Calculated properties

compound & case & functional & remark & result \\
\hline
Cu_Si substitutional defect at the Σ11 (113) symmetric [1$\bar{1}$0]-tilt grain boundary in fluorite CoSi$_2$ & solute concentration at the boundary of 1 atom/0.94 nm² & r²SCAN & not checked against measurements; the host has moments that may be an artifact; the fracture surfaces are metastable & Rice-Wang embrittlement energy per solute atom, signed negative for embrittlers and positive for cohesion enhancers, solute not redistributed after cleavage 0.73 eV; segregation-induced change in ideal work of fracture per unit area, solute staying at its as-cleaved site 0.12 J/m²; E$_{seg}$^FS (substitutional in bulk CoSi$_2$ → as-cleaved surface site, negative = bound) -0.53 eV \\
gas-phase reaction BeEt2 → BeHEt + C2H4 & - & PBE0-D3(BJ) & not checked against measurements; the saddle lies below the separated products & single-step barrier height in enthalpy at 298 K 123.9 kJ/mol; ΔS^‡ for one step at 298 K, 1 bar -18 J/(mol K) \\
a-InGaZnO (In:Ga:Zn = 2:2:1) & O atom (bonded to 3 Ga at 1.82 to 1.91 Å), quenched structure 2, no defects & HSE06 on r²SCAN geometries & such values missed their lab check; a learned potential made the glass & NQCC C_Q for ¹⁷O 6.13 MHz \\
clean NiAl(110) surface & N atom (bonded to 2 C and Hf; one of 2 alike) of intact adsorbed Hf(NMe2)4, adsorption density 1.08 nm⁻² & PBEsol ΔSCF on r²SCAN+rVV10 geometries & not checked against measurements; the hole is probably overscreened in this small cell & ΔBE(N 1s) vs. N bonded to 2 C and Hf in Hf(NMe2)4(g) after adding Φ of the adsorbate-free surface -0.02 eV \\